Calculations on neutral interstitial hydrogen in K3BiAs6Se12 (space group No. 147) (44-atom cell) with r2SCAN+D3(BJ)-ATM yield a total spin magnetic moment of the cell of 1 μB and a largest single-site spin moment (m_max) of 0.226 μB. Calculations on a neutral arsenic vacancy defect (site 2 of 5) in In4Ga2PAs5 (space group No. 25) (24-atom cell) with r²SCAN yield a mean radial shift ⟨Δr⟩ of the defect's first neighbours (negative if inward) of -0.147 Å and a largest atomic shift in the host crystal of 0.686 Å. Calculations on AgMnBr3 (space group No. 12) with MACE-MPA-0 (machine-learned potential) (remark: without LO-TO splitting) yield an ω_max(Γ) of 176 cm-1. Calculations on a (010) slab of Zr2IrZn (space group No. 11) (6.5 Å film) with PBEsol yield an electron work function of 3.99 eV. With HSE06, we obtain for a (100) slab of Mg5Zn4 (space group No. 139) (13.1 Å film) a computed band gap of 0.00 eV. Calculations on a (11-20) slab of MgSn2As2 (space group No. 166) (4.0 Å film) with rVV10 yield an electron affinity of 4.62 eV. With LDA, we obtain for a (010) slab of TiWNi2Si2 (space group No. 11) (7.2 Å film) a DOS near E_F (about ±0.2 eV) of 0.899 states/eV per atom. Calculations on a (110) slab of Sc5CoAg4 (space group No. 123) (6.9 Å film) with BEEF-vdW (remark: doubtful) yield a net spin moment of 0.06 μ_B/atom. With HSE06, we obtain for a (110) slab of Ag2CdSiSe2Te2 (space group No. 42) (9.1 Å film) a VBM depth below vacuum of 5.66 eV. Calculations on magnesium substituting for copper in CuAl2O4 (space group No. 141) (1 in 4) with PBEsol yield a lattice constant a of 5.723 Å, a unit-cell parameter c of 8.074 Å, a doped-site bond distance d_avg, averaged over the 4 nearest neighbours of 1.946 Å and a change in cell volume per atom of 0.294 %. With MACE-MPA-0 (machine-learned potential), we obtain for IrRu3O8 (space group Immm) an aggregate shear-wave velocity V_S of 3.164 km s⁻¹ and an elastic-constant Debye temperature T_D of 476.6 K. Calculations on antimony substituting for tin (5-fold site) in LaNiAuSn2 (space group No. 67) (1 in 12) with HSE06 yield an energy of substitution of -0.26 eV. Calculations on Se substituting for I (site 2 of 2) in Cs4AgI3 (space group Cmmm) (1 in 12) with HSE06 (remark: doubtful: it includes the strain energy of another functional's geometry) yield an energy of substitution of 2.40 eV. Calculations on a neutral nickel vacancy defect (site 5 of 6) in Pt2Ni6Ge3Si5 (space group No. 6) (32-atom cell) with AM05 yield a DOS near E_F (about ±0.4 eV) of 0.320 states/eV per atom. With r²SCAN, we obtain for Ga3N2P (space group No. 157) a computed maximum bandgap in the neighbourhood of the Fermi energy of 0.505 eV and a computed HOMO-LUMO energy gap ΔE_HL of 0.505 eV. With PBEsol, we obtain for the (101) surface of Sc3RhCo2 (space group P4/mmm) (8.9 Å film) a γ_surf of 2.27 J/m^2. With PBEsol, we obtain for SrMg2Rh (space group R3m) a DOS near E_F (about ±0.2 eV) of 0.482 states/eV per atom, an average Fermi velocity of 5.147 10⁵ m/s, a shear modulus (VRH average) of 16.77 GPa, an E_Hill of 44.12 GPa, a C11 of 74.76 GPa and a C12 of 42.49 GPa. With HSE06, we obtain for bromine substituting for chlorine (site 1 of 2) in CuGaCl2I2 (space group No. 1) (1 in 12) an energy of substitution of 0.28 eV. With BEEF-vdW, we obtain for nickel substituting for cobalt in W2IrCo (space group No. 123) (1 in 8) a DOS near E_F (about ±0.4 eV) of 0.584 states/eV per atom. Calculations on a (010) slab of TlNi3O6 (space group No. 12) (8.4 Å film) with PBEsol yield an electron affinity of 5.48 eV. With HSE06, we obtain for the (100) surface of Mn2CrGeN (space group I4/mcm) (5.2 Å film) a computed band gap of 0.00 eV. Calculations on sulfur substituting for iodine (2-fold site) in PoI4 (space group No. 2) (1 in 24) with rVV10 yield an energy of substitution of 1.51 eV. With TASK, we obtain for Ca2AsI (space group R-3m) a computed E_g (direct) of 2.955 eV. Calculations on Hf3ZrS5Se3 (space group P3m1) with rVV10 yield a computed HOMO-LUMO energy gap ΔE_HL of 0.187 eV. Calculations on BaNiGe (space group No. 62) with HSE06 (remark: doubtful: it includes the strain energy of another functional's geometry) yield an enthalpy of formation of -0.52 eV atom⁻¹. Calculations on lead substituting for silver (14-fold site) in SrAg6Sn2 (space group No. 123) (1 in 24) with r2SCAN+SOC (remark: doubtful: it includes the strain energy of another functional's geometry) yield an energy of substitution of 0.68 eV. With HSE06, we obtain for germanium substituting for aluminum in TaIrCoAl (space group No. 160) (1 in 8) (remark: doubtful: it includes the strain energy of another functional's geometry) an energy of substitution of 2.10 eV. With PBEsol, we obtain for a (010) slab of RbSnCl3 (space group No. 38) (19.0 Å film) (remark: doubtful: the cells may differ in a second way, such as a distortion that only some of them made, so their differences needn't come from the stated change) a γ_surf of 0.03 J/m^2. With r²SCAN, we obtain for a neutral tellurium vacancy defect (next to 2 Ti and 1 Zr) in a sheet of ZrTi3Te8 (36-atom cell) a thickness t measured between outermost atomic centres of 3.673 Å, a mean radial shift ⟨Δr⟩ of the defect's first neighbours (negative if inward) of 0.414 Å and a largest atomic shift in the host crystal of 0.434 Å. With r²SCAN, we obtain for manganese substituting for silicon in B20 CoSi (1 in 16) an energy of substitution of 1.08 eV. With r2SCAN+SOC, we obtain for a neutral N vacancy (next to 5 Ta) in Ta5MoN6 (space group P31m) (36-atom cell) a DOS near E_F (about ±0.4 eV) of 0.260 states/eV per atom. With BEEF-vdW, we obtain for Co2NiPt3Si6 (space group No. 6) an enthalpy of formation of -0.47 eV atom⁻¹.